First-principles data

Crystal	Symmetry	Method	Remark	Highest optical phonon frequency at Γ [cm⁻¹]
orthorhombic WTa2CN2	Amm2	PET-MAD-S 1.6 (machine-learned potential)	without LO-TO splitting	617
tetragonal NiPdSi2	P4mm	PET-OMat-S (machine-learned potential)	without LO-TO splitting	374
rhombohedral Ca2F3Cl	R3m	PET-MAD-S 1.6 (machine-learned potential)	without LO-TO splitting	380
monoclinic Sn3S2Se4	Cm	LDA	without LO-TO splitting	298
monoclinic BiSb3Se2Te4	Cm	GGA-PBE	without LO-TO splitting	171
tetragonal AlPtCo2	I4/mmm	GGA-PBEsol	without LO-TO splitting	311
Hf3CN2	P6322	PET-OMAD-S (machine-learned potential)	without LO-TO splitting	691
NaLiTi2O4	C2/m	MACE-MPA-0 (machine-learned potential)	without LO-TO splitting	558